First-principles data

We ran HSE06 hybrid DFT on a Ca atom occupying an Al lattice site (Ca_{Al}) in ordered Ga0.125Al0.875N in Cm, no. 8 (an ordered alloy, on the 2a site with 4 N neighbours at a mean 1.90 Å, with the pure elements as reservoirs) (remark: a lower state may be missing; not checked against measurements) and found that its formation energy with Fermi level in mid gap is 3.21 eV, its most stable charge with Fermi level in mid gap is -1 e, its formation energy with Fermi level at valence band top (charge +1) is 4.48 eV, its formation energy with Fermi level at valence band top (charge 0) is 4.88 eV and its formation energy with Fermi level at valence band top (charge -1) is 5.83 eV.

When a P atom occupying a Cd lattice site (P_{Cd}) in ordered Mg0.75Cd0.25Te in P-43m, no. 215 (an ordered alloy, in the growth that favours it most, with chemical potentials relative to the elements of -0.01 eV for P and -0.94 eV for Cd) is calculated with r²SCAN+rVV10 with HSE06 band edges (remark: not checked against measurements), the formation energy with Fermi level in mid gap is 2.19 eV.

We ran HSE06 hybrid DFT on a Ta atom occupying a Sb lattice site (Ta_{Sb}) in rhombohedral antimony tritelluride in R-3m, no. 166 (with the pure elements as reservoirs) (remark: an unsure finite-size correction; a hybrid suits this metal reservoir poorly; not checked against measurements) and found that its formation energy with Fermi level in mid gap is -0.02 eV, its formation energy with Fermi level at valence band top (charge +2) is -0.50 eV and its formation energy with Fermi level at valence band top (charge +1) is -0.21 eV.

When a Ce atom occupying an Y lattice site (Ce_{Y}) in yttrium aluminum garnet (Y3Al5O12) (with the pure elements as reservoirs) is calculated with r²SCAN with HSE06 band edges (remark: not checked against measurements), the formation energy with Fermi level in mid gap is 0.58 eV and the most stable charge with Fermi level in mid gap is 1 e.

We ran r²SCAN+rVV10 with HSE06 band edges on a Ni atom occupying an As lattice site (Ni_{As}) in α-arsenic(III) telluride (on the 4i site with 6 Te neighbours at a mean 2.88 Å, with the pure elements as reservoirs) (remark: not checked against measurements) and found that its formation energy with Fermi level in mid gap is -0.04 eV and its most stable charge with Fermi level in mid gap is 0.00 e.

We ran HSE06 hybrid DFT on a Ca atom occupying a Zr lattice site (Ca_{Zr}) in ordered Hf0.5Zr0.5O2 in P-1, no. 2 (an ordered alloy, with the pure elements as reservoirs) (remark: a hybrid suits this metal reservoir poorly; not checked against measurements) and found that its formation energy with Fermi level in mid gap is 3.81 eV, its most stable charge with Fermi level in mid gap is -2 e, its formation energy with Fermi level at valence band top (charge +2) is 5.78 eV, its formation energy with Fermi level at valence band top (charge +1) is 5.88 eV, its formation energy with Fermi level at valence band top (charge 0) is 6.75 eV and its formation energy with Fermi level at valence band top (charge -2) is 9.26 eV.

When a F atom occupying an O lattice site (F_{O}) in cubic lanthanum(III) oxide (with the pure elements as reservoirs) is calculated with HSE06 hybrid DFT (remark: not checked against measurements), the formation energy with Fermi level in mid gap is -1.68 eV, the most stable charge with Fermi level in mid gap is 1 e, the formation energy with Fermi level at valence band top (charge +1) is -4.15 eV and the formation energy with Fermi level at valence band top (charge 0) is 0.27 eV.

When interstitial Li in Ge4Se3S in P-1 (an ordered alloy, with the pure elements as reservoirs) is calculated with r²SCAN+rVV10 with HSE06 band edges (remark: a lower state may be missing; not checked against measurements), the formation energy with Fermi level in mid gap is -0.79 eV and the most stable charge with Fermi level in mid gap is 1 e.

We ran rev-vdW-DF2 with HSE06 band edges on a Cd atom occupying an Al lattice site (Cd_{Al}) in ordered AlSb0.5As0.5 in P-4m2, no. 115 (an ordered alloy, with the pure elements as reservoirs) (remark: not checked against measurements) and found that its formation energy with Fermi level in mid gap is 1.07 eV and its most stable charge with Fermi level in mid gap is -1 e.

We ran r²SCAN with HSE06 band edges on interstitial Pt in rhombohedral YOF in R-3m (with the pure elements as reservoirs) (remark: a lower state may be missing; not checked against measurements) and found that its formation energy with Fermi level in mid gap is 5.78 eV and its most stable charge with Fermi level in mid gap is 0.00 e.

We ran r²SCAN+rVV10 with HSE06 band edges on Co on Sb's site in BiSbTe3 in P2/m (an ordered alloy, with the pure elements as reservoirs) (remark: an unsure finite-size correction; not checked against measurements) and found that its formation energy with Fermi level in mid gap is 0.84 eV and its most stable charge with Fermi level in mid gap is -1 e.

We ran HSE06 hybrid DFT on an O atom occupying a P lattice site (O_{P}) in ordered In0.5Al0.5P in P-4m2, no. 115 (with the pure elements as reservoirs) (remark: not checked against measurements) and found that its formation energy with Fermi level in mid gap is -1.25 eV, its most stable charge with Fermi level in mid gap is -1 e, its formation energy with Fermi level at valence band top (charge +1) is -2.30 eV and its formation energy with Fermi level at valence band top (charge -1) is -0.11 eV.

When a Nb atom occupying a Ti lattice site (Nb_{Ti}) in rhombohedral barium titanium oxide in R3m, no. 160 (with the pure elements as reservoirs) is calculated with rev-vdW-DF2 with HSE06 band edges (remark: not checked against measurements), the formation energy with Fermi level in mid gap is 0.02 eV and the most stable charge with Fermi level in mid gap is 1 e.

We ran HSE06 hybrid DFT on a Te atom occupying a P lattice site (Te_{P}) in cubic boron phosphide (with the pure elements as reservoirs) (remark: not checked against measurements) and found that its formation energy with Fermi level in mid gap is 3.17 eV, its most stable charge with Fermi level in mid gap is 1 e and its formation energy with Fermi level at valence band top (charge +1) is 2.19 eV.

When a N atom occupying a Sb lattice site (N_{Sb}) in ordered AlSb0.125As0.875 in F-43m, no. 216 (an ordered alloy, with the pure elements as reservoirs) is calculated with rev-vdW-DF2 with HSE06 band edges (remark: not checked against measurements), the formation energy with Fermi level in mid gap is -1.59 eV and the most stable charge with Fermi level in mid gap is 0.00 e.

When interstitial Mn in B4C in Cm (with the pure elements as reservoirs) is calculated with r²SCAN with HSE06 band edges (remark: a lower state may be missing; not checked against measurements), the formation energy with Fermi level in mid gap is 4.06 eV and the most stable charge with Fermi level in mid gap is 0.00 e.